Computed values

## HfSiC2 in R3m
HSE06@PBE results
calculated band gap: 2.07 eV

## MgAl in R-3m
DFT-PBE results
remark: doubtful: the k-mesh, or the interpolation on it, may be too coarse
mean density of states in a window of roughly ±0.2 eV centred on E_F: 0.401 states/eV per atom
average Fermi velocity: 11.99 10⁵ m/s

## PbGe3 in P3m1, on the lattice of SnGe3
PBE+D3(BJ) results
mean density of states in a window of roughly ±0.2 eV centred on E_F: 0.156 states/eV per atom
average Fermi velocity: 4.429 10⁵ m/s

## Al₆PAs₃Sb₂ in P3m1, #156, +0.8% equibiaxial strain in (101̄0)
DFT-PBE results
remark: doubtful: the gap is so narrow that the bands may be inverted
effective mass of electrons: 0.13 m0